Computed values

Crystal & Space group & System & Method & Remark & Result \\
\hline
reaction Ru(Me-amd)2(CO)2* → Ru(CH3NC(CH3)NCH2)(Me-amd)(CO)2* + H* on Ru(0001) precovered with 3.8 NH per nm² & - & 1.59 nm² cell, Me-amd: N,N'-dimethylacetamidinate & rev-vdW-DF2 & - & C-H bond length in the transition state (breaking bond) 1.48 angstrom; magnitude of the imaginary frequency at the transition state in the rigid-slab approximation 881 1/cm; q$_{ads}$(TS), net Bader charge -1.14 e; ZPE correction to the forward barrier -0.13 eV \\
(2×1)-reconstructed Si$_{0.5}$Ge$_{0.5}$(100) surface with every dimer atom capped by a single Cl & - & one impact of a neutral 25 eV Kr atom, incident along the normal, on a line that passes 0.53 Å from Cl 2.0 Å above the top and 1.22 Å from Ge at the top, slab at 0 K & r²SCAN molecular dynamics & not checked against measurements; one trajectory, not a mean & reflected Kr kinetic energy 0.99 eV; reflected Kr energy as a percentage of its incident energy 4.0 %; angle between the outgoing direction of the reflected Kr and the surface normal 7 deg; scattering angle θ of reflected krypton (from the direction of incidence) 173 deg \\
interstitial O near the amorphous-SiO$_2$-on-amorphous-InGaZnO$_4$ interface (model 2) & - & 0.4 Å into the amorphous SiO2 from interface 2, bonded to 2 O at charge +2, bonded to 1 Si + 2 Zn at charge -2, Fermi level at the VBM of amorphous InGaZnO4, against O2 molecules & DFT (r2SCAN) & one site in one model; the defect moves or rebonds away from this site; not converged with the cell's size; not checked against measurements & E^f (q = -2) 2.79 eV \\
Si$_2$Cl$_6$* → SiCl$_2$SiCl$_3$* + Cl* on Ni-precovered, Si-terminated NiSi$_2$(111) (15.6 Ni/nm²) & - & 1.15 nm² cell & rev-vdW-DF2 & the saddle is mainly another motion than the bond's breaking & Si-Cl bond length in the transition state (breaking bond) 2.10 angstrom; magnitude of the imaginary frequency at the transition state in the rigid-slab approximation 76 1/cm; q$_{ads}$(TS), net Bader charge -0.22 e; ZPE correction to the forward barrier -0.01 eV \\
amorphous Ga-Zn-O with Ga:Zn = 2:1 & - & O atom (bonded to 1 Ga and 3 Zn; to 2 Ga and 3 Zn without the defect; 2.43 Å from the defect) at an O vacancy holding two H (charge 0; as two H on metals; the missing O was bonded to 2 Ga and 2 Zn; nearest metals Zn at 1.7 Å, Ga at 2.0 Å, Ga at 2.2 Å, Zn at 2.4 Å and Zn at 3.5 Å) & DFT (r2SCAN) & such values missed their lab check; a learned potential made the glass & ¹⁷O quadrupole coupling constant (C_Q) -2.47 MHz; EFG asymmetry parameter η 0.60 \\
Ti at the Cu(111)/Mo(110) coincidence interface & - & most stable site, one solute atom per 1.11 nm², matched at 10:8 surface cells, rotated by 5.3°, Mo strained by 0.3% and -1.7% & DFT (r2SCAN) & an idealized interface, with no sites tried inside the Mo & closest Ti-Cu separation at the solute atom 2.54 angstrom; closest Ti-Mo separation at the solute atom 2.65 angstrom; atoms-in-molecules (AIM) charge of the Ti solute atom 1.30 e; Hirshfeld spin moment of the Ti solute 0.00 Bohr magnetons; V$_{Voronoi}$ of the Ti solute 13.2 Å³ \\
bare, unpassivated (100) TiN & - & N atom (in C12H29N3Ta; bonded to 2 C and Ta) of the adsorbed product of the step Ta(NtBu)(NEt2)3 → Ta(NtBu)(NEt2)2* + NEt2*, coverage 0.86 per nm² & r²SCAN on r²SCAN+rVV10 geometries & the product may have lower forms & ground-state QTAIM charge of N -1.27 e \\
substrate-free ZrO$_2$ film 6 cation layers thick, cut parallel to the (-111) plane of the monoclinic P21/c crystal & - & bare, doped with 1 Al for Zr and 1 F for O per 44 Å² cell, dopants in the second cation layer & r²SCAN+rVV10 & not checked against measurements & mean change on doping in the bond vectors of cation layer 1, counted from the face near the dopants 0.14 angstrom; mean change on doping in the bond vectors of cation layer 2, counted from the face near the dopants 0.23 angstrom; mean change on doping in the bond vectors of cation layer 3, counted from the face near the dopants 0.06 angstrom; mean change on doping in the bond vectors of cation layer 4, counted from the face near the dopants 0.03 angstrom; mean change on doping in the bond vectors of cation layer 5, counted from the face near the dopants 0.01 angstrom; mean change on doping in the bond vectors of cation layer 6, counted from the face near the dopants 0.01 angstrom \\
amorphous Ga-Zn-O with Ga:Zn = 1:2 & - & O atom (bonded to 4 Zn; 2.99 Å from the defect) at an O vacancy holding two H (charge 0; as two H on metals; the missing O was bonded to 1 Ga and 3 Zn; nearest metals Ga at 1.8 Å, Zn at 2.1 Å, Zn at 2.2 Å, Zn at 3.1 Å and Zn at 3.2 Å) & HSE06 on r²SCAN geometries & such values missed their lab check; a learned potential made the glass; includes a lasting rearrangement of the glass & ¹⁷O quadrupole coupling constant (C_Q) 1.38 MHz \\
amorphous In-Ga-O with In:Ga = 1:1 & - & In atom (bonded to 6 O; 3.61 Å from the defect) at interstitial H (charge -1; as H on metal; nearest metals Ga at 1.8 Å, In at 1.9 Å, In at 3.0 Å, In at 3.6 Å and In at 3.7 Å) & HSE06 on r²SCAN geometries & such values missed their lab check, which had only other elements; a learned potential made the glass; usually not the lowest form at this charge; includes a lasting rearrangement of the glass & indium-115 quadrupolar coupling C_Q 254 MHz \\
rutile SnO$_2$ & P4$_2$/mnm, No. 136 & N–In complex (N$_\text{O}$–In$_\text{Sn}$), charge +3, spin 1/2, about C1 symmetry, nucleus: In with 4 O at 1.97 to 2.23 Å and 1 N at 2.29 Å, part of the defect, 2.29 Å from the atom with the most spin & r²SCAN on HSE06 geometries & the isotropic part lacks core polarization & A$_{iso}$(¹¹⁵In) 59.4 MHz; b(¹¹⁵In) (A∥ = a + 2b) 18.6 MHz \\
alpha-quartz GeO$_2$ & P3$_1$21, No. 152 & H–Hf complex (H$_\text{i}$–Hf$_\text{Ge}$), charge 0, spin 1/2, about C1 symmetry, nucleus: O with 1 H at 0.98 Å, 1 Hf at 2.02 Å and 1 Ge at 2.18 Å, 2.18 Å from the atom with the most spin & hybrid DFT (HSE06) & this charge is never the stable one & atomic p spin population ρ$_p$ (PAW sphere) 0.122 electrons \\